Crystal  Space group  Functional  Remark  Volume [Å³ per atom]
Hf3S5Te  P3m1  r²SCAN+D3(BJ)  doubtful  23.5